Computed values

With r2SCAN+rVV10, we obtain for the reaction N-[C6H12BO2]* + MoO2Cl2 → N-MoOCl2(O[C6H12BO2])* at a full inhibitor layer of pinacolborane (bound by HBpin + H* → BC6H12O2* + H2; 1.7 per nm²) on amorphous Si₃N₄ surface with 4.3 NH₂ nm⁻² and 4.3 NH nm⁻² (cell footprint 1.16 nm²) (remark: one patch of a glass that a learned potential made; the slab has a lower form) an atoms-in-molecules (AIM) charge of the reacting N atom at the transition state of -1.60 e, an atoms-in-molecules (AIM) charge of the reacting B atom at the transition state of 2.37 e, an atoms-in-molecules (AIM) charge of the reacting Mo atom at the transition state of 2.51 e and an atoms-in-molecules (AIM) charge of the reacting O atom at the transition state of -1.21 e.